Simulation summary

Ce(PO₄)Cl [C2/m, monoclinic] was studied in DFT (r2SCAN), where its energy above the convex hull equals 0.0 meV/atom, its cohesive energy per atom equals 5.70 eV/atom and its density equals 4.23 g/cm3.

LiAgSO₄ [I4̄, tetragonal] was studied in r2SCAN shifted to the HSE06 gap, where its photon energy hν at the 1 per micron onset of direct absorption equals 5.58 eV, its computed onset–gap separation (E_onset − E_gap) equals 0.90 eV, its photon energy hν at the 10 per micron onset of direct absorption equals 8.49 eV, its linear absorption coefficient (direct transitions, 589 nm) equals 0.00 per μm and its η_max of an ideal 0.5 μm thick solar cell (direct transitions only) equals 0.0 %.

Ti₃IrPd₂ [P4/mmm, tetragonal] was studied in DFT (r2SCAN), where its Ti 3d PDOS per atom integrated over occupied states equals 2.8, its barycentre of the filled part of the Ti 3d band referenced to the Fermi energy equals -2.08 eV, its Ir 5d PDOS per atom integrated over occupied states equals 7.9, its barycentre of the filled part of the Ir 5d band referenced to the Fermi energy equals -3.58 eV, its Pd 4d PDOS per atom integrated over occupied states equals 9.2 and its barycentre of the filled part of the Pd 4d band referenced to the Fermi energy equals -3.82 eV.

Within r2SCAN+SOC, TaCoNi₄ [P6/mmm, hexagonal] is found to have a magnetocrystalline anisotropy constant of -0.94 MJ/m³, a magnetic anisotropy energy (MAE) of -0.40 meV per magnetic atom and a spin part of the magnetisation of 0.20 T.